Simulation summary

Tl2NbBr2Cl4 (space group C2/m) was studied in r2SCAN+rVV10 shifted to the HSE06 gap, where its refractive index extrapolated to infinite wavelength equals 2.13, its ε_∞ equals 4.52, its index of refraction at 589 nm equals 2.22, its long-wavelength birefringence equals 0.050, its birefringence (λ = 589 nm) equals 0.057 and its direct-transition absorption onset at α = 1 × 10⁴ cm⁻¹ equals 1.71 eV.
Within r2SCAN+rVV10, orthorhombic Be1 Cs1 Sc1 Se3 (space group Cmcm) is found to have a nearest-neighbour Be–Se distance of 2.23 angstrom, a nearest-neighbour Sc–Se distance of 2.68 angstrom and a nearest-neighbour Cs–Se distance of 3.58 angstrom.